[transition-state theory on r²SCAN+rVV10 (no better than guessing on published processes)] TiN(111) bearing a full monolayer of O on the next N sites, one third of them capped with H, vs. amorphous SiO2 at 4.1 OH/nm², initial uptake of tricarbonyl(trimethylenemethane)ruthenium with no inhibitor, precursor at 10 Pa (remark: this method missed its lab check on sticking probabilities; first steps on ideal surfaces, not a film's selectivity; one patch of a glass that a learned potential made; the reference surface relaxed to a lower form; the slab has a lower form; this approach missed its lab check on selectivity; uptake on oxidised TiN may be too low): lg of the uptake rate on surface-oxidised TiN relative to that on SiO2, at 150 °C = -7.5